Calculated properties

Within MS1, Ti3CrPt12 [P4/mmm] is found to have an electronic DOS in a window of about ±0.4 eV centered on the Fermi energy of 0.551 states/eV per atom, a spin polarisation in the vicinity of the Fermi level of 29.52 % and a maximum atom-resolved spin moment of 3.363 μ_B. Within PET-OMat-S+D3(BJ) (machine-learned potential), NaAgInGaTe4 [I-4] is found to have a Voigt–Reuss–Hill shear modulus of 5.13 GPa, a polycrystalline Young's modulus (Hill) of 14.66 GPa, a maximum phonon frequency at Γ (simulation cell) of 212.4 cm⁻¹, an energy of mixing ΔE<sub>mix</sub> (reference states: NaAgIn<sub>2</sub>Te<sub>4</sub> and NaAgGa<sub>2</sub>Te<sub>4</sub>, both in space group I-42m) of -1.094 meV/atom, a ν (Hill average) of 0.428 and a longitudinal sound speed in the polycrystalline material of 2.831 km/s. RhRuSrP<sub>2</sub> [I-4m2] was studied in PET-MAD-S 1.6 (machine-learned potential), where its B<sub>0</sub> equals 92 GPa. Rh-site Pd (Pd<sub>Rh</sub>) (next to 4 Ni and 8 Rh) in Ni<sub>2</sub>Rh<sub>3</sub> [I4/mmm] (1 in every 15 substituted) was studied in r²SCAN, where its electronic DOS in a window of about ±0.4 eV centered on the Fermi energy equals 1.600 states/eV per atom. Within SevenNet-l3i5 (machine-learned potential), the (100) surface of K2CuVS4 [Fddd] (6.7 Å film) is found to have an E<sub>surf</sub> of 0.75 J m-2. Ti<sub>2</sub>Ca<sub>2</sub>S<sub>5</sub>O [Fmm2] was studied in r2SCAN+D3(BJ), where its computed band-gap energy equals 0.40 eV. C-site B (B<sub>C</sub>) (next to 3 Mo and 3 Zr) in MoTiZr<sub>2</sub>C<sub>4</sub> [R3m] (1 in every 16 substituted) was studied in GGA-PBEsol, where its electronic DOS in a window of about ±0.4 eV centered on the Fermi energy equals 0.282 states/eV per atom. The (110) surface plane of ZnPd<sub>2</sub>Sc<sub>3</sub> [P4/mmm] (4.7-Å-thick slab) was studied in HSEsol (remark: doubtful: it includes the strain energy of another functional's geometry), where its E<sub>surf</sub> equals 1.40 J m-2. Within PET-OMat-S (machine-learned potential), Sn<sub>2</sub>Nb<sub>2</sub>Te<sub>5</sub>SSe<sub>2</sub> [Cm] (remark: doubtful: it includes the strain energy of another functional's geometry) is found to have an energy of mixing ΔE<sub>mix</sub> (reference states: NbSnS<sub>3</sub>Se and NbSnTe<sub>3</sub>Se, both in space group Pm) of 11.85 meV/atom. Within MS1, the (100) surface plane of Ag<sub>6</sub>Pt<sub>5</sub> [C2/m] (9.1-Å-thick slab) is found to have a computed band-gap energy of 0.00 eV. Within GGA-PBEsol, neutral He at an interstitial site (He<sub>i</sub>) in Ga<sub>2</sub>Cu<sub>2</sub>LaMg [C2/m] (relative to the pure elements, supercell of 24 atoms) (remark: doubtful: it relaxed to a cell whose proportions differ from the given one's by over 8%) is found to have a defect formation enthalpy ΔH<sub>f</sub> of 1.12 eV. A neutral H interstitial in UV2O6 [P-31m] (27-atom cell) was studied in r²SCAN (remark: doubtful), where its electronic DOS in a window of about ±0.4 eV centered on the Fermi energy equals 0.350 states/eV per atom and its spin polarisation in the vicinity of the Fermi level equals 99.98 %. Within r2SCAN+SOC, a neutral La vacancy (V<sub>La</sub>) (next to 2 Al, 6 Ga and 4 La) in AlGa<sub>3</sub>La<sub>3</sub> [P-1] (28 atoms/cell) is found to have an electronic DOS in a window of about ±0.4 eV centered on the Fermi energy of 0.607 states/eV per atom. Within LDA, Zn<sub>7</sub>Ir<sub>3</sub> [C2/m] (remark: doubtful: it includes the strain energy of another functional's geometry) is found to have a ΔH<sub>f</sub> of -0.24 eV/atom. Within HSE, Ga<sub>2</sub>Zr<sub>3</sub>Hf<sub>3</sub>O<sub>2</sub> [Cm] is found to have a ΔH<sub>f</sub> of -1.38 eV/atom. Within r2SCAN+rVV10, Ti-site Ga (Ga<sub>Ti</sub>) in ordered Zr<sub>0.5</sub>Ti<sub>0.5</sub>Te<sub>2</sub> [P2/m] (1 in every 4 substituted) is found to have an electronic DOS in a window of about ±0.4 eV centered on the Fermi energy of 0.351 states/eV per atom. Within SG4, Ti-site As (As<sub>Ti</sub>) in MoSi2-type PdTi<sub>2</sub> [I4/mmm] (1 in every 18 substituted) (remark: doubtful: it includes the strain energy of another functional's geometry) is found to have an energy of substitution of -0.55 eV. Within PET-OMAD-S (machine-learned potential), a neutral S vacancy (V<sub>S</sub>) (2-fold site) in Ge<sub>2</sub>TeS<sub>2</sub> [Cc] (relative to the pure elements, supercell of 30 atoms) is found to have a defect formation enthalpy ΔH<sub>f</sub> of 1.16 eV. A neutral In vacancy in Sc3Ir2In3 [P-62m] (24-atom cell, from the pure elements) was studied in SCAN (remark: doubtful: it includes the strain energy of another functional's geometry), where its defect formation enthalpy ΔH<sub>f</sub> equals 1.99 eV. Ba2Sr2S3O [I4/mmm] was studied in GGA-PBEsol, where its Debye temperature from elastic wave velocities equals 291.7 K. The (010) surface plane of AlV<sub>3</sub> [Cmmm] (6.4-Å-thick slab) was studied in r²SCAN, where its E<sub>surf</sub> equals 2.15 J m-2. Within HSE, AlZn<sub>2</sub>Y<sub>2</sub> [P4/mbm] is found to have a computed band-gap energy of 0.00 eV. A neutral C vacancy in Si3CGe2 [Cm] (36-atom cell, from the pure elements) was studied in HSE (remark: doubtful: it includes the strain energy of another functional's geometry), where its defect formation enthalpy ΔH<sub>f</sub> equals 1.25 eV. Ga3Al2As3PSb [C2] was studied in MACE-MPA-0+D3(BJ) (machine-learned potential), where its volume equals 23.3 Å³ per atom. ordered Si<sub>0.5</sub>Ge<sub>0.5</sub> [Cmc2<sub>1</sub>] was studied in OFR2, where its computed largest E<sub>g</sub> near the Fermi energy equals 0.423 eV and its computed energy gap between occupied and unoccupied states equals 0.423 eV. As measured, Si0.5Ge0.5 (alloy, amorphous) has an optical gap of 1.43 eV (film, hydrogenated a-Si,Ge:H, about 50 at.% Ge, magnetron sputtered, Tauc plot). Within r²SCAN, the (100) surface plane of HgS [Pmn2<sub>1</sub>] (3.8-Å-thick slab) is found to have an ionization potential (IP) of 5.46 eV. In the lab, HgS (phase not stated) shows an ionisation energy of 5.9 eV (photoelectric threshold). Within MACE-MPA-0 (machine-learned potential), C15 Co<sub>2</sub>La is found to have a volume of 16.4 Å³ per atom. Within r²SCAN, the (100) surface of Ba3SiCl2 [Immm] (7.0 Å film) is found to have a computed band-gap energy of 0.00 eV. Within r²SCAN, the (010) surface of TlNi3O6 [C2/m] (12.7 Å film) (remark: doubtful) is found to have an ionization potential (IP) of 5.55 eV. Within HISS, Ag4CuIn [P4/mmm] is found to have an electronic DOS in a window of about ±0.2 eV centered on the Fermi energy of 0.254 states/eV per atom. Within WC, SnInAu [Cm] is found to have an electronic DOS in a window of about ±0.4 eV centered on the Fermi energy of 0.387 states/eV per atom. A neutral Mg vacancy (V<sub>Mg</sub>) (next to 2 Ca, 9 Mg and 1 Pd) in PdMg<sub>11</sub>Ca [P-1] (26 atoms/cell) was studied in AM05, where its electronic DOS in a window of about ±0.4 eV centered on the Fermi energy equals 0.504 states/eV per atom.